According to r²SCAN+rVV10, a neutral Ni-on-Ir antisite defect in Al4CoIrNi2 (R-3m) (32 atoms/cell) has a density of states within about 0.4 eV of the Fermi energy of 0.354 states/eV per atom, a spin polarization near EF of -14.35 %, a net spin magnetization integrated over the cell of 6.913 Bohr magnetons and a largest on-site spin moment of 1.273 Bohr magnetons. At the DFT-LDA level, Ru (elemental ruthenium) (R-3m) shows a density of states within about 0.2 eV of the Fermi energy of 0.867 states/eV per atom and a mean magnitude of the group velocity on the Fermi surface of 5.424 10⁵ m/s. According to DFT (PBEsol), the (110) facet of tetragonal molybdenum(IV) oxide (slab thickness = 13.1 Å) (remark: doubtful) has a work function of 4.21 eV. When MoO2 (P21/c) is measured, the work function is 5.9 eV (photoemission spectroscopy). At the r2SCAN meta-GGA level, the (11-20) surface of RuIr3 (R-3m) (6.7 Å film) shows a surface energy σ of 3.10 J/m2. At the DFT (PBEsol) level, the (311) facet of Cu3Au-type Ni3Pt (slab thickness = 6.5 Å) shows a surface energy σ of 2.55 J/m2. At the WC level, an Au-for-Zn substitution in ZnGa2S4 (zinc gallium sulfide) (P-42m) (sublattice concentration 1/4) (remark: doubtful: the moment doesn't fit the electron count, so bands are partly filled on this k-mesh) shows a net spin magnetization integrated over the cell of 0.555 Bohr magnetons and a largest on-site spin moment of 0.113 Bohr magnetons. At the HSE06 hybrid DFT level, the (11-20) surface of PtPdNi2 (R3m) (4.0 Å film) shows a magnetization M of 0.72 μ_B/atom. According to r2SCAN meta-GGA, a Pb-for-Sn substitution in Cu2MgSnTe4 (I-42m) (sublattice concentration 1/4) has a substitution energy of 0.33 eV. At the rVV10 level, a 2D slab of BaFSbSe2 (P21/c) (1 ML) shows an electron affinity (EA) of 4.61 eV. According to r2SCAN meta-GGA, a neutral missing C atom (next to 3 Nb and 3 Ta) in ordered TiTa0.5Nb0.5C (P3m1) (48 atoms/cell) has a density of states within about 0.4 eV of the Fermi energy of 0.688 states/eV per atom. According to DFT (PBEsol), neutral interstitial O in CaFeO6Te (P312) (27 atoms/cell) has a calculated energy of the lowest unoccupied state relative to the highest occupied state of 0.000 eV. At the r2SCAN meta-GGA level, the (001) facet of CuHfPt2 (Pmmn) (slab thickness = 9.6 Å) shows a work function of 4.91 eV. According to r2SCAN meta-GGA, a (110) film of Ga2NP (about 9 Å thick (on the ordered crystal's own axes)) has an electron affinity (EA) of 3.81 eV. According to r2SCAN meta-GGA, the (110) facet of SeTe2Y3 (I4/mmm) (slab thickness = 5.9 Å) has a surface energy σ of 0.32 J/m2. According to DFT (PBEsol), a Pb-for-In substitution in ordered Nb2In0.5Ga0.5B (P-6m2) (sublattice concentration 1/4) has a density of states within about 0.4 eV of the Fermi energy of 0.335 states/eV per atom. According to HSE06 hybrid DFT, a neutral Nb vacancy in VTa2NbC4 (R3m) (32-atom cell) has a density of states within about 0.4 eV of the Fermi energy of 0.262 states/eV per atom.